Formula; Space group; Method; Highest LO frequency of the IR-active modes [cm^-1]
RbErO₂; R-3m; r2SCAN; 507
BaSrMgBi₂; Cmc2₁; r²SCAN and r²SCAN+rVV10; 239
Bi₁₀O₁₂(SeO₄)₃; C2; r2SCAN; 904
C₆H₁₅BrN₃NaO₃; P31c; r²SCAN and r²SCAN+rVV10; 3524
LiCa2C3H; P4/mbm; r2SCAN; 1810
spinel MgSc₂Se₄; -; r2SCAN; 320
AgCrP₂Se₆; C2; r²SCAN+rVV10 and PBEsol+U; 495
KCu2(SO4)2(OH)2; C2/m; r²SCAN and HSE06; 3631
Sb₂O₅; C2/c; r2SCAN; 907
Mg₂Cd₂Te₃Se; C2; r²SCAN and r²SCAN+rVV10; 294
DyWB₄; Pbam; r2SCAN; 843
Ag₂InAlSe₄; I-4; r²SCAN and r²SCAN+rVV10; 369
AlCl₃; C2/m; r²SCAN and r²SCAN+rVV10; 496
ZnAl10O16; R3m; r2SCAN; 927
RuAsP; Pmn21; r2SCAN; 466
Ba₂La₂CoTe₂O₁₂; R-3; r²SCAN+U and HSE06; 725
RbAl(NH2)4; P4/n; r²SCAN and r²SCAN+rVV10; 3551
Cu2MgO3; Pmmn; PBEsol+U; 603
In2SeS; P3m1; r²SCAN and r²SCAN+rVV10; 367
NbO(PO4); Pna21; r2SCAN; 1234
Cd₂ZnSe₃; Imm2; r²SCAN and r²SCAN+rVV10; 233
ZnMoN₂; P6₃/mmc; r2SCAN; 721
TlCuZrS₃; Cmcm; r2SCAN; 331
BaNi₂(PO₄)₂; R-3; PBEsol+U; 1136
Cu₄ZrTe₄; I-42m; r²SCAN and r²SCAN+rVV10; 257
MnInAlF₆; P312; r²SCAN+U and HSE06; 637
Cd₃Se₂S; Cc; r²SCAN and r²SCAN+rVV10; 287
CsOH; Pnma; r2SCAN; 3631
Ca₂MnF₆; P4₂/mnm; r²SCAN+U and HSE06; 504
RbHoO2; R-3m; r2SCAN; 504
Sc₂Se₂S; C2/m; r2SCAN; 357